Task: estimate the r²SCAN result for the tetragonal BeFe(110) surface (space group P4/mmm).
Answer: vacuum work function 4.5 eV